According to r2SCAN, the Al-terminated θ-CuAl2(110) / 4 atomic planes of rock-salt TiN(001) / Al-terminated θ-CuAl2(110) junction (bottom-up layer order, 5:12:5 surface meshes in the common cell, largest strain 2.8%, in-plane misorientation of close-packed rows 16° between layers 1 and 2 and 16° between layers 2 and 3) (remark: this method missed its lab check; an idealized interface; a lower structure may exist) has a work of adhesion (between the TiN and the upper CuAl2) of 1.18 J/m².

At the PBEsol level, the bcc Mo(110) / 4 atomic planes of bcc Ta(110) / CsCl-type NiAl(110) junction (bottom-up layer order, 6:6:4 surface meshes in the common cell, largest strain 2.4%, in-plane misorientation of close-packed rows 0° between layers 1 and 2 and 16° between layers 2 and 3) (remark: the same calculation in r2SCAN missed its lab check; an idealized interface; a layer is distorted or partly rebuilt) shows a work of adhesion (between the lower Mo and the Ta) of 6.08 J/m² and a work of adhesion (between the Ta and the upper NiAl) of 3.74 J/m².

According to r2SCAN, the junction of (001)-oriented rock-salt ZrN with (111)-oriented face-centered cubic iridium (stacking from bottom to top, 3:5 coincidence cell, strain ≤ 1.3%, close-packed rows rotated by 14° from one crystal to the next) (remark: this method missed its lab check; an idealized interface) has a work of adhesion (between the lower ZrN and the upper Ir) of 3.14 J/m².

According to r2SCAN, N-terminated B1 TiN(111) in contact with fcc aluminum (111) (listed bottom to top, strain ≤ 3%, close-packed rows parallel) (remark: this method missed its lab check; an idealized interface) has a work of adhesion (between the lower TiN and the upper Al) of 4.69 J/m².

According to PBEsol, the bcc Mo(110) / 4 atomic planes of fcc Rh(111) / bcc Mo(110) junction (listed from the bottom up, matched at 5:6:5 surface cells, strained by up to 2.8%, each crystal's close-packed rows turned from the last one's by 19° then 19°) (remark: the same calculation in r2SCAN missed its lab check; an idealized interface) has a work of adhesion (between the Rh and the upper Mo) of 5.11 J/m².

At the r2SCAN level, the Si-terminated fluorite NiSi2(111) / 7 atomic planes of Ta-terminated rock-salt TaN(111) / Si-terminated fluorite NiSi2(111) junction (layers given from bottom to top, coincidence supercell of 3:4:3 surface cells, strain ≤ 3%, close-packed directions rotated by 30° then 30° from one crystal to the next, both leads in the same orientation) (remark: this method missed its lab check; an idealized interface) shows a work of adhesion (between the TaN and the upper NiSi2) of 3.42 J/m².

According to r2SCAN+rVV10, the C11b MoSi2(110) / one sheet of graphene / C11b MoSi2(110) junction (stack given bottom to top, 4:13:4 coincidence cells, strain up to 1.1%, sequential in-plane rotations 16° then 16° of the close-packed rows relative to the layer below, sheet referenced to its zigzag rows) (remark: the same calculation in r2SCAN missed its lab check; an idealized interface) has a work of adhesion (between the graphene and the upper MoSi2) of 0.50 J/m².

At the PBEsol level, the junction of face-centered cubic iridium (111) with RuAl(110) in the CsCl structure (listed bottom to top, 15:8 surface-cell match, strain ≤ 1.7%, close-packed rows parallel) (remark: the same calculation in r2SCAN missed its lab check; an idealized interface) shows a work of adhesion (between the lower Ir and the upper RuAl) of 5.01 J/m².

According to r2SCAN, the C54 TiSi2(001) / 4 atomic planes of bcc W(110) / C54 TiSi2(001) junction (bottom to top, 4:11:4 surface-cell matching, strain up to 2.2%, close-packed rows rotated by 13° then 13° from one crystal to the next, a < b < c) (remark: this method missed its lab check; an idealized interface; it has moments that may be an artifact) has a work of adhesion (between the W and the upper TiSi2) of 4.29 J/m².

At the RPBE level, the fcc Rh(111) / 4 atomic planes of CsCl-type RuAl(110) / fcc Rh(111) junction (bottom/middle/top, coincidence cell of 10:5:10 surface cells, strained by ≤ 3.2%, parallel close-packed rows, top and bottom leads aligned) (remark: the same calculation in r2SCAN missed its lab check; an idealized interface) shows a work of adhesion (between the RuAl and the upper Rh) of 3.71 J/m².

At the r2SCAN level, the hcp Ru(0001)–bcc Mo(110) contact (energetically preferred of 3 small samples, layers given bottom to top with 15 and 14 surface cells, strained no more than 1.4%, upper close-packed rows at 11° to the lower, approx. 50% of atoms randomly exchanged between the two atomic layers at the interface) (remark: this method missed its lab check; the mixing is imposed, and needn't be stable) shows a work of adhesion (between the lower Ru and the upper Mo, including the energy of unmixing) of 4.91 J/m².

According to RPBE, the bcc Mo(110) / FeB-type HfSi(010) junction (stacking from bottom to top, 10:2 coincidence cell, strain ≤ 2.8%, close-packed rows rotated by 4° from one crystal to the next) (remark: the same calculation in r2SCAN missed its lab check; an idealized interface; a lower structure may exist) has a work of adhesion (between the lower Mo and the upper HfSi) of 3.13 J/m².

At the PBEsol level, the N-terminated rock-salt TaN(111) / bcc Mo(110) junction (listed from the bottom up, matched at 5:6 surface cells, strained by up to 0.7%, each crystal's close-packed rows turned from the last one's by 19°) (remark: the same calculation in r2SCAN missed its lab check; an idealized interface) shows a work of adhesion (between the lower TaN and the upper Mo) of 3.07 J/m².

According to rev-vdW-DF2, the coincidence interface of Si-terminated CoSi2(111) with two sheets of graphene (matched at 3:7 surface cells, rotated by 10.9°, graphene strained by 0.1% and 0.1%) (remark: the same calculation in r2SCAN missed its lab check; an idealized interface) has a work of adhesion of 0.34 J/m².

According to r2SCAN, the hcp Ru(0001) / Zr-terminated P6/mmm Zr4Al3(10-10) junction (listed bottom to top, 14:3 surface-cell match, strain ≤ 2.3%, close-packed rows parallel) (remark: this method missed its lab check; an idealized interface; a lower structure may exist) has a work of adhesion (between the lower Ru and the upper Zr4Al3) of 4.57 J/m².

According to PBEsol, the C11b MoSi2(110) / Si-terminated fluorite NiSi2(111) junction (listed bottom to top, 3:4 surface-cell match, strain ≤ 1.5%, close-packed rows parallel) (remark: the same calculation in r2SCAN missed its lab check; an idealized interface; a lower structure may exist) has a work of adhesion (between the lower MoSi2 and the upper NiSi2) of 2.39 J/m².

At the RPBE level, the MnP-type PtSi(010) / 4 atomic planes of hcp Ru(0001) / MnP-type PtSi(010) junction (bottom-up layer order, 3:16:3 surface meshes in the common cell, largest strain 3.1%, in-plane misorientation of close-packed rows 8° between layers 1 and 2 and 8° between layers 2 and 3) (remark: the same calculation in r2SCAN missed its lab check; an idealized interface; a lower structure may exist) shows a work of adhesion (between the Ru and the upper PtSi) of 2.79 J/m².

At the RPBE level, the heterophase boundary joining fcc Cu(111) to C49-structured ZrSi2(001) (stacking from bottom to top, 19:4 coincidence cell, strain ≤ 2.4%, close-packed rows rotated by 1° from one crystal to the next) (remark: the same calculation in r2SCAN missed its lab check; an idealized interface) shows a work of adhesion (between the lower Cu and the upper ZrSi2) of 1.75 J/m².

According to PBEsol, the Pd3Si-terminated Fe2P-type Pd2Si(0001) / 4 atomic planes of hcp Ru(0001) / Pd3Si-terminated Fe2P-type Pd2Si(0001) junction (layers given from bottom to top, coincidence supercell of 3:19:3 surface cells, strain ≤ 3.3%, close-packed directions rotated by 3° then 3° from one crystal to the next, both leads in the same orientation) (remark: the same calculation in r2SCAN missed its lab check; an idealized interface; a lower structure may exist) has a work of adhesion (between the Ru and the upper Pd2Si) of 3.34 J/m².

According to PBEsol, the coincidence interface of Al3Sc(111) with Ru(0001) (surface cell ratio 3:13, misorientation 16.1°, Ru strain ε1 = 2.7%, ε2 = 2.7%) (remark: the same calculation in r2SCAN missed its lab check; an idealized interface) has a work of adhesion of 4.15 J/m².

According to r2SCAN, the hcp Os(0001) / fcc Rh(111) junction (listed from the bottom up, strained by up to 0.9%, close-packed rows parallel) (remark: this method missed its lab check; an idealized interface; it has moments that may be an artifact) has a work of adhesion (between the lower Os and the upper Rh) of 5.45 J/m².

At the r2SCAN level, the hcp Ru(0001) / Y-terminated CrB-type YSi(010) junction (stacking from bottom to top, 16:6 coincidence cell, strain ≤ 1.4%, close-packed rows rotated by 23° from one crystal to the next) (remark: this method missed its lab check; an idealized interface) shows a work of adhesion (between the lower Ru and the upper YSi) of 2.52 J/m².

According to PBEsol, the L12 Al3Sc(111) / 4 atomic planes of bcc W(110) / L12 Al3Sc(111) junction (bottom/middle/top, coincidence cell of 3:12:3 surface cells, strained by ≤ 2.6%, parallel close-packed rows, top and bottom leads aligned) (remark: the same calculation in r2SCAN missed its lab check; an idealized interface) has a work of adhesion (between the W and the upper Al3Sc) of 4.13 J/m².

According to PBEsol, the bcc Mo(110) / Zr-terminated P6/mmm Zr4Al3(10-10) junction (listed from the bottom up, matched at 12:3 surface cells, strained by up to 2.9%, close-packed rows parallel) (remark: the same calculation in r2SCAN missed its lab check; an idealized interface) has a work of adhesion (between the lower Mo and the upper Zr4Al3) of 3.98 J/m².